First-principles data

| formula | space group | system | theory | remark | result |
|---|---|---|---|---|---|
| monoclinic In₃Ga₄Sb₆As | Cm, No. 8 | - | DFT-r2SCAN | - | volume per atom 30.5 A^3/atom |
| orthorhombic Cs₂PbTe₂ | Ibam, No. 72 | -1.2% biaxial strain parallel to (001) | DFT-r2SCAN | doubtful | effective mass of electrons 1.30 m₀ |
| Hf2SnS4Se2 | P3m1 | - | r²SCANh | - | calculated direct gap E_g,dir 2.200 eV; median optical transition energy 5.817 eV |
| orthorhombic CoCuAl₂ | Cmme, No. 67 | - | PET-OMat-S (machine-learned potential) | - | bulk modulus B 143 GPa |